Calculated properties

## the transition state of the gas-phase ligand exchange Al(CH3)2Cl + SiCl(CH3)3 → Al(CH3)Cl2 + Si(CH3)4, singlet path
ωB97X-D3(BJ) results
breaking Al–C bond length: 2.02 angstrom
Mayer bond order of the breaking Al–C bond: 0.78
breaking Si–Cl bond length: 2.55 angstrom
Mayer bond order of the breaking Si–Cl bond: 0.44
Al-Cl distance (forming bond): 2.22 angstrom
forming-bond Al-Cl Mayer BO: 0.74